First-principles data

Crystal	System	Method	Remark	Electric quadrupole coupling constant C_Q of the O-17 nucleus [MHz]
glassy InGaZnO₄	O atom (bonded to 2 In, 1 Ga and 1 Zn; 3.35 Å from the defect) at an O vacancy (charge +2; the missing O was bonded to 1 In, 1 Ga and 1 Zn; nearest metals Ga at 2.3 Å, In at 2.5 Å, Zn at 2.7 Å, Ga at 2.7 Å and Ga at 3.2 Å)	HSE06 on r²SCAN geometries	such values missed their lab check; a learned potential made the glass	2.24